Computed values

crystal; system; functional; remark; nuclear quadrupole coupling constant C_Q of ¹⁷O [MHz]; quadrupole asymmetry parameter η
InGaZnO₄ (amorphous, low density, 4.75 g/cm³); "O atom (bonded to 1 In and 3 Zn; 2.75 Å from the defect) at an O vacancy holding two H (charge 0; as two H on metals; the missing O was bonded to 1 Ga and 2 Zn; nearest metals Ga at 1.8 Å, Zn at 2.0 Å, Zn at 2.8 Å, In at 2.9 Å and Ga at 3.7 Å)"; DFT-r2SCAN; "such values missed their lab check; a learned potential made the glass"; -2.02; 0.68